DFT results

HSE06+D3 predicts that TaVSe5 (space group Pmn21) (remark: doubtful: two programs disagree under rev-vdW-DF2) has a unit-cell parameter b of 6.447 Å.

HSE12s predicts that CaAuBi(110) (space group F-43m) (4.8 Å thick) has an ionisation energy of 3.3 eV.

HSE06 predicts that lutetium replacing yttrium (Lu_Y) (site 2 of 2) in Gd3YO6 (space group R-3) (1 in every 4 substituted) has a calculated largest gap near EF of 5.466 eV, a calculated occupied-unoccupied gap of 5.466 eV, a net μ_spin per cell of 84 μB and a largest single-site spin moment (m_max) of 6.922 μB.

PET-MAD-S 1.6 (machine-learned potential) predicts that BaAsF (space group Cmcm) has a formation energy per atom of -2.6 eV/atom.

BEEF-vdW gives a two-dimensional structure of AuCoF6 an ionisation energy of 8.6 eV.

HSE06 predicts that Ca3Sn5GeP6 (space group Cm) (remark: doubtful: it includes the strain energy of another functional's geometry) has an energy of mixing ΔE_mix (reference states: CaGe2P2 and CaSn2P2, both in space group R-3m) of 4.704 meV per atom.

r2SCAN gives BaAu2AlSn (space group P4/nmm) an a-axis length of 4.786 Å and a cell length c of 10.71 Å.

HSE06 predicts that Fe2Ni7(0001) (space group P-31m) (18.1 Å thick) (remark: doubtful: the cells may be in different spin or electronic states, so their differences needn't come from the stated change) has a DOS within ~0.2 eV of EF of 0.362 states/eV per atom and a spin polarisation in the vicinity of the Fermi level of -39.82 %.

PET-OMAD-S (machine-learned potential) gives LaRhAgGa2 (space group P4/nmm) a formation energy per atom of -0.6 eV/atom.

r²SCAN+SOC predicts that BaRhPt2Ga4(10-10) (space group R-3m) (3.7 Å thick) (remark: doubtful) has a DOS within ~0.2 eV of EF of 0.595 states/eV per atom.

r²SCAN+rVV10 predicts that InGaPSb(100) (space group Pmm2) (10.5 Å thick) has an electron affinity of 4.0 eV.

r²SCAN+D4+SOC predicts that Au6Ag2Zn3 (space group C2/m) has a formation energy per atom of -0.1 eV/atom.

r2SCAN predicts that PdAu3Cu2In3(10-10) (space group P-62m) (19.8 Å thick) has a ⟨dNN⟩ of 2.719 Å, a film thickness measured between the outermost atomic centers of 17.92 Å and a shortest interatomic contact of 2.665 Å.

r²SCAN+SOC predicts that aluminum replacing gallium (Al_Ga) (8-fold site) in Y2Pt4NiGa3 (space group C222) (1 in every 9 substituted) (remark: doubtful: it includes the strain energy of another functional's geometry) has a substitution energy E_sub of -0.4 eV.

HSE06 predicts that lead replacing arsenic (Pb_As) (next to 2 Si) in Ba3Si2As4 (space group C2/c) (1 in every 16 substituted) has an a-axis length of 9.629 Å, a unit-cell parameter b of 17.68 Å, a cell length c of 7.830 Å, a doped-site bond distance d_avg, averaged over the 2 nearest neighbours of 2.689 Å and a volumetric strain based on volume per atom of 1.341 %.

optPBE-vdW gives Y2FeCo3(10-10) (space group P63/mmc) (4.4 Å thick) (remark: doubtful: it includes the strain energy of another functional's geometry) a γ_surf of 1.4 J/m².

LAK gives Sr2OsRhO6 (space group R-3) a formation energy per atom of -2.1 eV/atom.

r²SCAN+SOC gives the (10-10) surface of CaY2Cu6 (space group P6/mmm) (12.5 Å film) an electron work function of 3.7 eV.

vdW-DF2 predicts that Na3Sr2CaSb2Bi(010) (space group Amm2) (13.9 Å thick) has a calculated band gap of 0.2 eV.

PET-MAD-S 1.6 (machine-learned potential) gives palladium replacing silver (Pd_Ag) (8-fold site) in Mg3Ag3Zn2 (space group P-1) (1 in every 12 substituted) a substitution energy E_sub of -1.1 eV.

HSE06+D3(BJ) gives a two-dimensional structure of Nb2Te (space group P4/nmm) (1-layer) a DOS within ~0.2 eV of EF of 0.607 states/eV per atom.

r²SCAN+SOC predicts that BaAg2BSe4 (space group I-42m) has a DOS within ~0.4 eV of EF of 0.337 states/eV per atom.

PET-OMat-S (machine-learned potential) predicts that NaNiO2(010) (space group P21/c) (13.5 Å thick) has a γ_surf of 1.0 J/m².

PBEsol predicts that a (10-10)-cut slab of RuB (~12 Å thick, outermost B replaced by P) has an electron work function of 5.1 eV.